DFT results

At the HSE12 level, F3LiMoNa2O3 (space group R3) shows a calculated energy band gap of 6.09 eV. At the DFT-PBEsol level, TlY3 (space group Pm-3m) shows a calculated energy band gap of 0.00 eV.